First-principles data

crystal; space group; case; method; remark; effective activation energy at 300 °C of diffusion by the Ni antisite-vacancy pair, formation plus migration (along c) [eV]
Ni5Al3; #65; off-stoichiometric with 0.2 at% extra Al, axes chosen so that a < b; RPBE + dilute-defect thermodynamics; "the same calculation in r2SCAN missed its lab check on diffusion in compounds; a lower form of the defect may exist"; 3.82